Computed values

## Ti3Co4Zn [R-3m], (11-20) surface
RPBE results
adsorption energy of N by RPBE: -1.60 eV

## tetragonal Zr$_{2}$CuSb$_{3}$ [P$\bar{4}$m2, No. 115], (001)-oriented surface
RPBE results
adsorption energy of N by RPBE: 0.22 eV

## TbCo2Ge2 [I4/mmm], (001) surface
RPBE results
adsorption energy of N by RPBE: -0.34 eV
adsorption energy of O by RPBE: -1.13 eV
adsorption energy of N less that of O by RPBE: 0.792 eV

## tetragonal CeAsO [I4/mmm, No. 139], (101)-oriented surface
RPBE results
adsorption energy of N by RPBE: 0.94 eV

## orthorhombic La$_{4}$Ni$_{3}$Au [Pmm2, No. 25], (001)-oriented surface
RPBE results
adsorption energy of N by RPBE: -0.98 eV

## tetragonal LiSc$_{3}$Se$_{4}$ [I4/mmm, No. 139], (100)-oriented surface
RPBE results
adsorption energy of N by RPBE: 0.87 eV

## monoclinic BaIr$_{2}$Si$_{2}$ [P2$_{1}$/c, No. 14], (110)-oriented surface
RPBE results
adsorption energy of N by RPBE: 0.07 eV

## Mn3Co8Si5 [Pm-3m], (110) surface
RPBE results
adsorption energy of N by RPBE: -0.57 eV

## tetragonal LaSnO [P4/nmm, No. 129], (102)-oriented surface
RPBE results
adsorption energy of N by RPBE: 0.31 eV

## hexagonal SrTl$_{2}$ [P6$_{3}$/mmc, No. 194], (10$\bar{1}$2)-oriented surface
RPBE results
remark: relaxed again to a volume 11% larger than its try's
adsorption energy of N by RPBE: 1.09 eV

## orthorhombic U [Cmcm, No. 63]
RPBE results
adsorption energy of N by RPBE: -1.77 eV

## tetragonal Ca$_{5}$Ge$_{3}$O [I4/mcm, No. 140], (100)-oriented surface
RPBE results
adsorption energy of N by RPBE: -0.16 eV

## Sc5AsS4 [C2/m]
RPBE results
adsorption energy of N by RPBE: 0.73 eV

## Sc4S3 [Cmmm], (201) surface
RPBE results
adsorption energy of N by RPBE: -2.70 eV

## Ru5Ir7 [Cm]
RPBE results
adsorption energy of N by RPBE: -0.89 eV

## La2Al2Sn [Cmcm], (010) surface
RPBE results
adsorption energy of N by RPBE: -0.25 eV

## orthorhombic Rb$_{2}$Au$_{3}$ [Immm, No. 71], (001)-oriented surface
RPBE results
remark: relaxed again to a volume 12% larger than its try's
adsorption energy of N by RPBE: 2.41 eV

## cubic Tb$_{4}$FeGa$_{6}$Ge$_{6}$ [Im$\bar{3}$m, No. 229], (111)-oriented surface
RPBE results
adsorption energy of N by RPBE: 0.35 eV

## Zr2TiN3 [P-3m1], (10-12) surface
RPBE results
adsorption energy of N by RPBE: 0.57 eV

## monoclinic Ba$_{7}$Au$_{4}$P [Cm, No. 8], (001)-oriented surface
RPBE results
adsorption energy of N by RPBE: -0.42 eV

## tetragonal Li$_{2}$Ba$_{3}$In$_{5}$ [P4/mbm, No. 127]
RPBE results
adsorption energy of N by RPBE: -0.08 eV

## ZrPdAs [Pmmn], (102) surface
RPBE results
adsorption energy of N by RPBE: -1.35 eV

## TaGe2 [P6222], (11-21) surface
RPBE results
adsorption energy of N by RPBE: -0.65 eV

## orthorhombic LaBi$_{2}$ [Cmcm, No. 63], (021)-oriented surface
RPBE results
adsorption energy of N by RPBE: 0.30 eV